Simulation summary

HSE06-D3(BJ) on r2SCAN+rVV10 geometries gives a 180°-twisted heterobilayer of SnS2 atop ZrS2 with the stacking sequence AbC BaC (atomic planes listed from the bottom, A/B/C for anions, layers strained to share one in-plane unit cell) (remark: not checked against measurements; sensitive to the layer spacing, which this method didn't relax) an energy relative to AbC AcB stacking of 16.00 meV per unit cell.
r2SCAN+rVV10 predicts that an antiparallel bilayer of HfSe2 with its upper layer shifted 5/12 of the cell's long diagonal from AbC CbA stacking (sites lettered from the bottom, anions in capitals, AbC AcB is at 1/3) (remark: not checked against measurements) has an energy relative to AbC AcB stacking of 7.31 meV per unit cell, an interlayer spacing between the facing atomic planes of 3.247 Å and an electrostatic potential step (vacuum above minus below) of 40.7 mV.